First-principles data

formula & symmetry & system & functional & remark & surface energy γ [J m⁻²] \\
\hline
BaAu4Zn6 intermetallic & P-6m2, no. 187 & (0001) face & DFT-r2SCAN & - & 0.87 \\
BaY6Si3B6O24F2 & P3m1, no. 156 & (11-20) face & DFT-r2SCAN & - & 2.35 \\
Sr3Sb4 & Fdd2 & (101) surface & r2SCAN+rVV10 & - & 0.58 \\
Ag2NiGeO4 & P2/m, no. 10 & (11-1) face & r2SCAN+U & - & 0.76 \\
Zr6ON2 & Pnnm, no. 58 & (012) face & DFT-r2SCAN & - & 2.18 \\
Ba2AlGe2 & C2/m & (10-1) surface & DFT-r2SCAN & - & 0.47 \\
GdCuAl intermetallic & P-62m, no. 189 & (11-20) face & DFT-r2SCAN & - & 1.39 \\
Mg2FeAlTi2(PO4)6 & R3, no. 146 & (2-1-16) face & r2SCAN+U & may be polar & 0.87 \\